Simulation summary

Within r²SCAN-D4//ωB97X-D3(BJ), the gas-phase dissociation GaF3(py) → GaF2(py) + F (py: pyridine) (remark: not checked against measurements) is found to have a D_0 of 5.57 eV.

the W(N2) + CO dissociation channel of the isolated W(CO)(N2) molecule was studied in CCSD(T)//ωB97X-D3(BJ) (remark: not checked against measurements; includes a large, rough spin-orbit shift; a ground state's spin is unsure), where its D_0 equals 1.19 eV.

Within r²SCAN-D4//ωB97X-D3(BJ), the gas-phase dissociation BH3(PMe3) → BH3 + PMe3 (remark: not checked against measurements) is found to have a D_0 of 1.85 eV.

Within B2GP-PLYP-D3(BJ)//ωB97X-D3(BJ), the gas-phase dissociation Mo(CO)2(PMe3) → Mo(CO)(PMe3) + CO (remark: not checked against measurements; spin-contaminated) is found to have a D_0 of 2.93 eV.

Within ωB97M-V//ωB97X-D3(BJ), the gas-phase dissociation SiMe2(OSiMe3) → SiMe(OSiMe3) + CH3 (remark: not checked against measurements) is found to have a D_0 of 2.19 eV.

Within PBE0-D3(BJ)//ωB97X-D3(BJ), the unimolecular decomposition of YH3(g) to YH2(g) and H(g) (remark: not checked against measurements) is found to have a D_0 of 2.89 eV.

Within B2GP-PLYP-D3(BJ)//ωB97X-D3(BJ), the gas-phase dissociation Ni(CO)3(N2) → Ni(CO)2(N2) + CO (remark: not checked against measurements) is found to have a D_0 of 1.51 eV.

the GeF2 + OH dissociation channel of the isolated GeF2(OH) molecule was studied in CCSD(T)//ωB97X-D3(BJ) (remark: not checked against measurements), where its D_0 equals 1.94 eV.

Within ωB97M-V//ωB97X-D3(BJ), the gas-phase dissociation GaH2(NMe2) → GaH2 + NMe2 (remark: not checked against measurements) is found to have a D_0 of 3.40 eV.

Within r²SCAN-D4//ωB97X-D3(BJ), the unimolecular decomposition of NbOCl2(g) to NbOCl(g) and Cl(g) (remark: not checked against measurements) is found to have a D_0 of 4.90 eV.

Within PBE0-D3(BJ)//ωB97X-D3(BJ), the gas-phase atomization of VO to V + O (remark: not checked against measurements; a ground state's spin is unsure) is found to have a D_0 of 6.59 eV.

Within ωB97M-V//ωB97X-D3(BJ), the gas-phase dissociation Mo(O)Et → MoO + C2H5 (remark: not checked against measurements) is found to have a D_0 of 2.70 eV.

Within PBE0-D3(BJ)//ωB97X-D3(BJ), the gas-phase dissociation TaOCl → TaO + Cl (remark: not checked against measurements; a ground state's spin is unsure; lacks the spin-orbit correction) is found to have a D_0 of 4.66 eV.

the gas-phase dissociation Ta(NtBu)(NH2) → Ta(NH2) + NtBu was studied in PBE0-D3(BJ)//ωB97X-D3(BJ) (remark: not checked against measurements), where its D_0 equals 5.80 eV.

Within PBE0-D3(BJ)//ωB97X-D3(BJ), the gas-phase dissociation IrCp(CO)(PMe3) → Ir(CO)(PMe3) + Cp (remark: not checked against measurements) is found to have a D_0 of 3.98 eV.

the gas-phase dissociation GaF3(C2H4) → GaF2(C2H4) + F was studied in CCSD(T)//ωB97X-D3(BJ) (remark: not checked against measurements), where its D_0 equals 5.39 eV.